r2SCAN meta-GGA predicts that C6 Nb1 Si2 V1 W2 (Cm) (remark: doubtful: the cell and its end members may not have kept one structure) has an E_mix (ref. NbWSiC3 and VWSiC3, both P3m1) of -11.70 meV atom⁻¹.